cubic TaC (Fm-3m, No. 225), Va(Ta)-mediated Al(Ta) diffusion, rock-salt / DFT (r2SCAN) (remark: The lowest form has the vacancy as far from the guest as the definition allows, so they may repel, and be kept together only by the definition) / migration barrier in all three dimensions 5.00 eV / highest saddle-point energy for solute jumps 2.13 eV
CaNbO4 (P-1), Ca migration by the vacancy mechanism, charge: 2, path: the easiest / r²SCAN on a learned potential's paths / activation barrier for hopping 1.53 eV
ZnS, Sb hopping between interstitial positions, zinc-blende, +1 charge state / RPA+ on r²SCAN's orbitals (remark: this method missed its lab check) / migration energy for three-dimensional diffusion 0.83 eV
BN, Al hopping between interstitial positions, zinc-blende, +1 charge state / RPA+ on r²SCAN's orbitals (remark: At the highest saddle the closed shell isn't the lowest electronic state; this method missed its lab check) / migration energy for three-dimensional diffusion 4.23 eV
cubic BAs (F-43m, No. 216), Na hopping between interstitial positions, zinc-blende, +1 charge state / hybrid DFT (HSE06) / migration barrier in all three dimensions 1.99 eV
GaN, Fe hopping between interstitial positions, wurtzite, +1 charge state, unpaired electrons: 3 / DFT (r2SCAN) (remark: this method missed its lab check) / migration barrier in the (0 0 1) plane 0.83 eV
C, Va(C)-mediated Ge(C) diffusion, diamond-cubic, -2 charge state / hybrid DFT (HSE06) (remark: this method missed its lab check) / migration energy for three-dimensional diffusion 8.47 eV
TiO2, Br hopping between interstitial positions, rutile, +1 charge state / RPA+ on HSE06's orbitals (remark: this method missed its lab check) / migration energy for three-dimensional diffusion 0.92 eV
Si2N2O (Cmc21), W migration by the interstitial mechanism, orthorhombic, charge +2, unpaired electrons: 2 / DFT (r2SCAN) (remark: If the spin changes on the way, to 4 unpaired electrons, the barrier in r2SCAN could be as low as 0.76 eV; If the spin changes on the way, to 4 unpaired electrons, the barrier in HSE06 could be as low as 0.77 eV) / barrier to migration in the [0 0 1] direction 0.97 eV
orthorhombic BaTi4O9 (Pmmn, No. 59), vacancy-mediated Ba self-diffusion, ion charge: 2, path: the easiest / r²SCAN on a learned potential's paths / activation barrier for hopping 1.52 eV
rhombohedral HgCd2O3 (R-3m, No. 166), vacancy-mediated Cd self-diffusion, ion charge: 2, path: the easiest / HSE06 on a learned potential's paths / activation barrier for hopping 0.80 eV
CdTe, Cl hopping between interstitial positions, zinc-blende, +1 charge state / RPA+ on r²SCAN's orbitals (remark: this method missed its lab check) / migration energy for three-dimensional diffusion 0.66 eV
SnO2, Cu migration by the interstitial mechanism, rutile, charge +1 / RPA+ on r²SCAN's orbitals (remark: this method missed its lab check) / ΔEm ([0 0 1] direction) 0.03 eV
hexagonal ZnO (P63mc, No. 186), Ti hopping between interstitial positions, wurtzite, +4 charge state / DFT (r2SCAN) (remark: In r2SCAN a form with the displaced host atom further from the guest, or the host further rearranged, lies up to 0.5 eV below the lowest compact form) / migration barrier in the (0 0 1) plane 1.32 eV / upper limit of the migration energy for three-dimensional diffusion 1.45 eV
orthorhombic Ba2SiO4 (Pnma), Ba migration by the vacancy mechanism, charge: 2, path: the easiest / r²SCAN on a learned potential's paths / activation barrier for hopping 1.64 eV
hexagonal MoS2 (P63/mmc, No. 194), O hopping between interstitial positions, bulk 2H, neutral / DFT (r2SCAN) / migration barrier in the (0 0 1) plane 1.68 eV / upper limit of the migration energy for three-dimensional diffusion 3.23 eV
tetragonal Ni3InAl2 (P4/mmm, No. 123), vacancy-mediated In self-diffusion, path: the easiest / r²SCAN on a learned potential's paths / activation barrier for hopping 0.44 eV
ZnTe, Ag hopping between interstitial positions, zinc-blende, +1 charge state / hybrid DFT (HSE06) (remark: this method missed its lab check) / migration energy for three-dimensional diffusion 0.25 eV
cubic MgO (Fm-3m, No. 225), As hopping between interstitial positions, rock-salt, +3 charge state / hybrid DFT (HSE06) / migration barrier in all three dimensions 1.90 eV
cubic Ge (Fd-3m, No. 227), Ag hopping between interstitial positions, diamond-cubic, +1 charge state / hybrid DFT (HSE06) / migration barrier in all three dimensions 0.32 eV
Al2O3 (R-3c), Na migration by the interstitial mechanism, corundum, charge +1 / hybrid DFT (HSE06) / migration barrier in the (0 0 1) plane 2.59 eV
tetragonal Si2BAs (I-42d, No. 122), vacancy-mediated As self-diffusion, path: the easiest / r²SCAN on a learned potential's paths / activation barrier for hopping 2.87 eV
SrS, vacancy-mediated S self-diffusion, rock-salt, +2 charge state / RPA+ on HSE06's orbitals (remark: not checked against measurements) / activation energy for one nearest-neighbor hop (4.27 Å) 1.89 eV
GaP, Al migration by the interstitial mechanism, zinc-blende, charge +3 / CCSD(T) embedded in RPA+ (remark: The region's orbitals weren't clearly set apart from the rest in both structures, so the two regions may not be alike) / migration energy for three-dimensional diffusion 1.16 eV
bcc Cr, vacancy-mediated Cr self-diffusion, path: the easiest / r²SCAN on a learned potential's paths / activation barrier for hopping 1.83 eV
AlAs, Zn migration by the interstitial mechanism, zinc-blende, charge 0 / hybrid DFT (HSE06) (remark: In earlier runs, with structures that HSE06 relaxed itself, its barrier was 0.97 eV, so r2SCAN's may not suit this or the later methods) / migration energy for three-dimensional diffusion 1.09 eV
WSe2 (P63/mmc), Ar migration by the interstitial mechanism, bulk 2H, charge 0 / hybrid DFT (HSE06) (remark: r2SCAN's barrier changed by -0.32 eV from the smaller supercell to the larger, so it may not be converged in the cell's size) / migration barrier in the (0 0 1) plane 1.60 eV
InP, Sn hopping between interstitial positions, zinc-blende, neutral / DFT (r2SCAN) / migration energy for three-dimensional diffusion 0.84 eV
cubic Ba2Sn (Fm-3m, No. 225), Ba hopping between interstitial positions, ion charge: 2, path: the easiest / HSE06 on a learned potential's paths / activation barrier for hopping 0.43 eV
cubic Si (Fd-3m, No. 227), Hf hopping between interstitial positions, diamond-cubic, neutral, unpaired electrons: 2 / DFT (r2SCAN) (remark: If the spin changes on the way, to 0 unpaired electrons, the barrier in HSE06 could be as low as 2.17 eV) / migration barrier in all three dimensions 2.26 eV
ZnSe, S migration by the interstitial mechanism, zinc-blende, charge 0 / hybrid DFT (HSE06) (remark: this method missed its lab check) / migration energy for three-dimensional diffusion 0.35 eV
Y3Al5O12, N hopping between interstitial positions, garnet, +3 charge state / RPA+ on HSE06's orbitals (remark: In earlier runs, with structures that HSE06 relaxed itself, its barrier was 1.31 eV, so r2SCAN's may not suit this or the later methods; this method missed its lab check) / migration energy for three-dimensional diffusion 0.99 eV